Calculated properties

SnGeBi2Sb2Te8 (P2)
functional: PBE0
calculated bandgap: 0.90 eV